DFT results

Ga₂Ti₃Hf (Pmc2₁), (010) surface, 8.3 Å film
functional: rev-vdW-DF2
theoretical band gap: 0.00 eV

NbS₂H (R3m)
functional: HSE06+D3
theoretical band gap: 2.47 eV